amorphous indium gallium zinc oxide with an atomic ratio of In:Ga:Zn = 2:1:3, In atom (neighbours O at 1.99, 2.02, 2.12, 2.18 and 2.56 Å; nearest metal Zn at 3.20 Å; 2.36 Å from the defect) at an O vacancy (charge +2; the missing O was bonded to 1 In, 1 Ga and 2 Zn; nearest metals Zn at 2.1 Å, Zn at 2.1 Å, In at 2.4 Å, Ga at 2.6 Å and In at 3.0 Å); r2SCAN ΔSCF (remark: not checked against measurements; a learned potential made the glass; without the cell's charged background, about 0.2 eV higher per unit of positive charge); core-level In 3d binding-energy shift (relative to its element's mean in the defect-free film) -0.06 eV
the gas-phase dissociation ZrCp(OH)2 → Zr(OH)2 + Cp; r2SCAN-D4//ωB97X-D3(BJ) (remark: not checked against measurements; a ground state's spin is unsure); bond dissociation energy at 0 K 4.42 eV
gaseous POBr, name: bromooxophosphorus; ωB97M-V//ωB97X-D3(BJ) (remark: not checked against measurements); vertical ionization energy 10.80 eV; adiabatic ionization energy 10.68 eV; vertical electron affinity 1.14 eV; adiabatic electron affinity 1.47 eV; anion vertical detachment energy 1.78 eV
Cl-covered Si(001)-2×1, strained by −1.5% in its plane, reaction Ge (second layer) + Si (top layer) → Ge (top layer) + Si (second layer) (direct exchange between the top two layers; the two bonded atoms swap places directly, with no adatom or vacancy to help), 2.29 nm² cell; transition-state theory on r2SCAN+rVV10 (remark: not checked against measurements); log10 of the rate constant of crossing the barrier in s⁻¹ (400 °C) -12.9; log10 of the rate constant of crossing the barrier in s⁻¹ (600 °C) -6.8; log10 of the rate constant of crossing the barrier in s⁻¹ (800 °C) -3.0; log10 of the rate constant of crossing the barrier in s⁻¹ (1000 °C) -0.4
gas-phase reaction HfI4 + cyclo[NHSiH2NHSiH2] → Hf(NHSiH2NHSiH2I)I3, second reactant: a molecular model of a silazane ring of two Si; surface modeled: silicon nitride; transition-state theory with Eckart tunneling on PW6B95-D3(BJ)//ωB97X-D3(BJ) (remark: not checked against measurements; a structure keeps a stray imaginary mode; overstated, as the saddle lies below the reactants); log10 of the rate constant in cm³ molecule⁻¹ s⁻¹ (100 °C, high-pressure limit) -12.5; log10 of the rate constant in cm³ molecule⁻¹ s⁻¹ (200 °C, high-pressure limit) -13.1; log10 of the rate constant in cm³ molecule⁻¹ s⁻¹ (300 °C, high-pressure limit) -13.4; log10 of the rate constant in cm³ molecule⁻¹ s⁻¹ (400 °C, high-pressure limit) -13.6
GeCl₃(NCO) → GeCl₃ + NCO (gas phase); B2GP-PLYP-D3(BJ)//ωB97X-D3(BJ) (remark: not checked against measurements); bond dissociation energy at 0 K 4.04 eV
amorphous form of InGaZnO₄, In atom (bonded to 6 O; 3.64 Å from the defect) at an O vacancy (charge +2; the missing O was bonded to 2 In, 1 Ga and 1 Zn; nearest metals In at 2.3 Å, In at 2.3 Å, Zn at 2.5 Å, Ga at 2.9 Å and Ga at 3.2 Å); LAK on r2SCAN geometries (remark: such values missed their lab check, which had only other elements; a learned potential made the glass); quadrupole coupling C_Q of ¹¹⁵In 79 MHz
aqueous cleavage of the P-O bond of [PH(O)2-OCH2CH3]⁻ by OH⁻, 3 additional explicit water molecules, 1 M etchant, associative mechanism; r2SCAN-D4/SMD//B3LYP-D4 (remark: this method missed its lab check; the change with temperature is unreliable; continuum solvation is poor at so high a charge); log10 of the Eyring rate per bond in s⁻¹ (80 °C, 1 mol/L of etchant) -5.5
α-aluminum(III) oxide, Na_Al, q = -2, defect density 1×10²⁰ cm⁻³, without phonon-carrier scattering; HSE06 (partly with r2SCAN force constants) + T-matrix and Boltzmann transport (remark: the same calculation in r2SCAN missed its lab check on dopants that give free carriers; the defect's scattering is probably a little low); mean phonon-defect scattering rate (2 THz) 0.40 ns⁻¹; mean phonon-defect scattering rate (3 THz) 2.0 ns⁻¹; mean phonon-defect scattering rate (4 THz) 6.9 ns⁻¹; mean phonon-defect scattering rate (6 THz) 66 ns⁻¹; mean phonon-defect scattering rate (8 THz) 110 ns⁻¹; mean phonon-defect scattering rate (12 THz) 160 ns⁻¹
amorphous Ta₂O₅ with 4.7 OH/nm², reaction O-H* + HfCp2Me2 → O-Hf(C5H5)Me2* + CpH (HfCp2Me2 = bis(cyclopentadienyl)dimethylhafnium), supercell area of 1.27 nm²; ωB97M-V//r2SCAN+rVV10 (remark: not checked against measurements; one patch of a glass that a learned potential made; the slab has a lower form); reaction energy (from the separated reactants to the adsorbed products) -1.28 eV; reaction energy (from the separated reactants to the separated products) -0.48 eV; reaction energy (from the separated reactants to the separated products, with the surface annealed) -0.67 eV; desorption energy of the gaseous product 0.79 eV
CH₃CCH₂ adsorbed at the Al-terminated γ-TiAl(110) surface; rev-vdW-DF2; shortest bond from adsorbate C to surface Al 2.01 Å; shortest bond from adsorbate C to surface Ti 2.29 Å; shortest bond from adsorbate H to surface Ti 2.01 Å; longest C-H bond length within the adsorbate 1.16 Å; longest C-C bond length within the adsorbate 1.53 Å
TiBr₃ adsorbed on the Si-terminated TiSi(210) surface (b < c < a); detailed balance with unit sticking on optB88-vdW//rev-vdW-DF2 (remark: the same calculation in rev-vdW-DF2 missed its lab check on binding energies); log10 of the desorption rate constant in s⁻¹ (200 °C) -16.5; log10 of the desorption rate constant in s⁻¹ (300 °C) -10.5; log10 of the desorption rate constant in s⁻¹ (400 °C) -6.3
amorphous indium gallium zinc oxide with an atomic ratio of In:Ga:Zn = 3:1:2, Ga atom (bonded to 5 O; 2.97 Å from the defect) at interstitial H (charge +1; as a hydroxyl; nearest metals In at 2.5 Å, Zn at 2.5 Å, Zn at 2.5 Å, Ga at 2.7 Å and Ga at 3.0 Å); r²SCAN (remark: not checked against measurements; a learned potential made the glass; without the cell's charged background, about 0.2 eV higher per unit of positive charge; with the core hole its sign may differ); initial-state Ga 1s binding-energy shift (relative to its element's mean in the defect-free film) -0.10 eV; initial-state Ga 1s binding-energy shift (relative to the same atom without the defect) -0.02 eV
the reaction CH3C* → CH3* + C* on Rh(111); harmonic transition-state theory on RPBE//rev-vdW-DF2; log10 of the forward rate constant in s⁻¹ (200 °C) -5.4; log10 of the forward rate constant in s⁻¹ (300 °C) -2.1; log10 of the forward rate constant in s⁻¹ (400 °C) 0.2; log10 of the backward rate constant in s⁻¹ (300 °C, per site at unit coverages) 7.5
Ta3N5 (Cmcm), F on N's site, on the 8f site with 3 Ta neighbours at a mean 2.01 Å, with chemical potentials relative to the elements of -3.83 eV for F and -1.02 eV for N; r2SCAN with HSE06 band edges + a hydrogenic model with r2SCAN's band mass (remark: not checked against measurements); formation energy with Fermi level at valence band top (charge +1) -1.20 eV; formation energy with Fermi level at valence band top (charge 0) 1.07 eV
Bi-doped monoclinic ZrO₂ (P21/c) with Bi on 18.8% of cation sites and charge-compensating vacancies on 4.69% of O sites, fully relaxed Zr₂₆Bi₆O₆₁ supercell, one special quasi-random structure; LDA (remark: not checked against measurements; a more distorted form of the stress-free polar phase is lower); energy relative to the polar Pca21 phase 4.8 meV per formula unit
copper (Cu) (Fm3̄m), decohesion at a (111) layer of titanium atoms substituting for copper, 1 Ti per 4 primitive in-plane unit cells (planar density 4.52 × 10¹⁴ cm⁻²), electrically neutral cell, fracture plane between layers initially 2.06 Å apart; r²SCAN; rigid separation energy (at a rigid opening of 0.25 Å) 0.271 J/m²; rigid separation energy (at a rigid opening of 0.45 Å) 0.683 J/m²; rigid separation energy (at a rigid opening of 0.51 Å) 0.814 J/m²; rigid separation energy (at a rigid opening of 0.65 Å) 1.117 J/m²; rigid separation energy (at a rigid opening of 0.9 Å) 1.609 J/m²; rigid separation energy (at a rigid opening of 1.4 Å) 2.315 J/m²
ruthenium monoaluminide (RuAl) (Pm3̄m), Ta_Ru, chemical potentials bounded by the elemental phases or spontaneous vacancy formation, competing compounds not considered; optB86b-vdW on r2SCAN geometries (remark: not checked against measurements); solution energy (Ru-rich, Ta from bulk Ta) 0.63 eV; solution energy (Al-rich, Ta from bulk Ta) -0.63 eV
amorphous indium gallium zinc oxide with an atomic ratio of In:Ga:Zn = 1:4:1, O atom (bonded to 2 Ga and 1 Zn; 3.91 Å from the defect) at an O vacancy (charge 0; the missing O was bonded to 1 In and 2 Ga; nearest metals Ga at 1.3 Å, Ga at 1.6 Å, In at 2.2 Å, In at 3.4 Å and Ga at 3.4 Å); HSE06 on r2SCAN geometries (remark: such values missed their lab check; a learned potential made the glass; the sign means little, as η is near 1); quadrupole coupling C_Q of ¹⁷O 3.94 MHz
Si₂₇C₁₈O₄₅H₅₄ model of organosilicate glass (SiCOH) with a methyl-to-silicon ratio of 2:3, one HF molecule, most stable site in a single supercell, center 2.37 Å from the nearest unperturbed host atom, shortest guest–host distance d(H–O) = 1.61 Å; r2SCAN+rVV10 (remark: not checked against measurements; the glass is a bond-switching model); solution energy (from the free gas, negative if bound) -0.56 eV; zero-point correction to the solution energy 0.07 eV
polar orthorhombic (Pca21) Hf0.75Zr0.25O2, stress-free, one quasi-random Hf24Zr8O64 cell, uniform polarization reversal with the polar and spacer layers swapping roles; r2SCAN+rVV10; mean travel of the anions relative to the cations 0.573 Å; effective charge of an anion over its travel -1.95 e
hydrogenated a-SiCN containing 39 atom % H (Si₃₆N₂₂C₂₈H₅₄ supercell), reaction Si-CH3 + NH3 → Si-NH2 + CH4 of one molecule with one Si-CH3 bond, molecule alongside one representative 1.87 Å linkage but not yet reacted, for attack on Si (linked to 1 N, 3 C) with C leaving (linked to 3 H, 1 Si, at 105°/113°/116° to the bond); r2SCAN+rVV10 (remark: the glass is a bond-switching model); Bader charge of the attacked Si 2.91 e; Bader charge of the leaving C -0.64 e; Bader charge of the molecule's N -1.48 e; Bader charge of the transferred H 0.44 e
elemental silicon (Si), nearest-neighbor N_Si–Se_Si pair, charge +1, C3v symmetry, local vibrational mode: the only one, 2-fold degenerate; r²SCAN; isotope shift of the harmonic wavenumber (¹⁵N in place of ¹⁴N at the defect's N) -17.8 cm-1
H₂ adsorbate on a tetragonal MoSi₂(112) slab with Si termination and a pre-existing H adlayer of 9.7 atoms nm⁻², A = 1.24 nm²; r2SCAN+rVV10//rev-vdW-DF2 (remark: the same calculation in rev-vdW-DF2 missed its lab check on clean surfaces); adsorption energy (negative if bound) -0.07 eV; change in adsorption energy from the clean surface (positive if weaker) -0.02 eV
a-Si₃N₄ slab terminated by NH₂ (4.3 nm⁻²) and NH (4.3 nm⁻²), reaction N-H* + PH2(tBu) → N-PH2* + isobutane (PH2(tBu) = (tert-butyl)phosphine), supercell area of 1.16 nm²; HSE06-D3(BJ)//r2SCAN+rVV10 (remark: r2SCAN+rVV10 missed its lab check on barriers; its edge-sharing tetrahedra may be unusually reactive; one patch of a glass that a learned potential made; the slab has a lower form); activation barrier (from the adsorbed state) 2.71 eV; transition-state energy (relative to the separated reactants) 2.06 eV
amorphous HfO2 with 6.7 OH per nm², tricarbonyl(trimethylenemethane)ruthenium adsorbed on a full inhibitor layer of ethanol (bound by EtOH + OH* → C2H5O* + H2O; 5.9 per nm²), less one molecule per cell,, 1.19 nm² cell, gas at 10 Pa; transition-state theory on HSE06-D3(BJ)//r2SCAN+rVV10 (remark: not checked against measurements; one patch of a glass that a learned potential made; with estimated vibrations); log10 of the equilibrium fractional coverage by the intact molecule, ignoring reactions (250 °C) -7.9
wurtzite Al₀.₆₇Sc₀.₃₃N containing 8.33 at.% gallium relative to total cations, (0001) layer biaxially strained by +2%, one quasi-random Al₂₈Sc₁₆Ga₄N₄₈ structure, one polar domain; r²SCAN (remark: the same calculation in r2SCAN+rVV10 missed its lab check); piezoelectric constant d33,f of a clamped film (along its normal) 18.25 pm/V
O_i in a-In-Ga-Zn-O (In:Ga:Zn = 1:2:1), peroxide dumbbell when relaxed at charge 0, O–Zn 2.03 Å and O–In 2.17 Å at one end, O–In 2.18/2.25/2.52 Å at the other, ε_F at CBM, vs. ½O₂; HISS (remark: a learned potential made the glass; not checked against measurements, and a related check on crystals missed; one site in one model); formation energy (charge 0) 0.66 eV; formation energy (charge -2) -3.14 eV
dissociation of adsorbed OSiO into adsorbed SiO and O on Mo(110); harmonic transition-state theory on optB88-vdW//rev-vdW-DF2 (remark: the same calculation in rev-vdW-DF2 missed its lab check on barriers); log10 of the forward rate constant in s⁻¹ (200 °C) 10.7; log10 of the forward rate constant in s⁻¹ (300 °C) 11.1; log10 of the forward rate constant in s⁻¹ (400 °C) 11.3; log10 of the backward rate constant in s⁻¹ (300 °C, per site at unit coverages) 6.5
scission of surface-bound CHCCHCC into surface-bound CHCC and CHC on the Al/Ir termination of IrAl(110); optB88-vdW//rev-vdW-DF2 (remark: the same calculation in rev-vdW-DF2 missed its lab check); activation barrier from the adsorbed reactant 2.13 eV
reaction of ZrCl₄ with H₂O₂ to form Zr(OOH)Cl₃ and HCl in the gas phase; PBE0-D3(BJ)//ωB97X-D3(BJ) (remark: the same calculation in ωB97M-V missed its lab check on transition metals' reaction enthalpies); reaction enthalpy at 298 K 5.9 kJ/mol
gaseous PF2Cl, name: chlorodifluorophosphine; ωB97X-D3(BJ); P-F distance (center to ligand) 1.579 Å; P-Cl distance 2.040 Å; Cl-P-F angle 99 degrees; F-P-F angle 98 degrees